Computed values

| crystal | symmetry | system | theory | remark | Li 1s core-level shift with respect to the lithium interstitial in the +1 charge state [eV] | initial-state component of the Li 1s XPS chemical shift, referenced to the lithium interstitial in the +1 charge state [eV] | final-state contribution to the Li 1s core-level shift relative to interstitial Li in charge state +1 [eV] |
|---|---|---|---|---|---|---|---|
| diamond cubic Si | Fd-3m | B on Si's site next to interstitial Li, charge 0, atom: Li with 1 B at 2.20 Å and 9 Si at 2.44 to 2.80 Å, part of the defect | r²SCAN ΔSCF | such values missed their lab check, which had only other elements; one k-point can split like atoms by about 0.3 eV | -0.64 | -0.66 | 0.02 |